First-principles data

[DFT-PBEsol] rhombohedral LaAuSeTe [R3̄m, No. 166], using the LaAgSeTe cell parameters: wavenumber of the lowest-lying optical phonon at the Brillouin zone centre (negative if imaginary) = 19.64 cm^-1
[DFT-r2SCAN] rhombohedral magnesium selenide [R3m, No. 160], ε_[11̄00] = +1.6%, uniaxial: avg. transverse strain εT = -0.540 %
[MVS] AsSCl [P3m1], on the lattice of SbSCl: computed energy band gap = 1.42 eV
[revTPSS] orthorhombic Re₂CoSn₃ [Cmmm, No. 65]: electronic density of states near the Fermi level (within about 0.4 eV) = 0.922 states/eV per atom
[DFT-HSE06] chalcopyrite-type zinc germanium diphosphide, (001) plane strained biaxially by +1.2%: computed energy band gap = 1.88 eV [observed: unstrained ZnGeP2 (chalcopyrite, I-42d): band gap 2.2 eV (298 K)]
[DFT-PBEsol] trigonal HfZrO [P3m1, No. 156] (remark: without LO-TO splitting): highest Γ-point phonon frequency = 415 cm^-1
[DFT-r2SCAN] tetragonal Fe₃Si₄ [I4/mmm, No. 139]: electronic density of states near the Fermi level (within about 0.2 eV) = 0.232 states/eV per atom, spin polarisation of the electronic states near the Fermi level = 84.53 %, highest spin magnetic moment among all atomic sites = 0.870 μB
[DFT-r2SCAN] monoclinic Li₂CdSiSe₃Te [Cm, No. 8]: me* = 0.20 m₀
[PET-OMAD-S (machine-learned potential)] monoclinic In₂Si [C2/m, No. 12]: volume = 22.6 Å3/atom
[PET-OMat-S (machine-learned potential)] AlPTe3Se [P1]: volume = 33.0 Å3/atom
[r2SCAN+rVV10] monoclinic FeNi₂Te₄ [C2/m, No. 12]: electronic density of states near the Fermi level (within about 0.2 eV) = 0.704 states/eV per atom
[MS1] rhombohedral CaCu [R3̄m, No. 166] (remark: doubtful): avg. Fermi velocity vF = 5.446 10⁵ m/s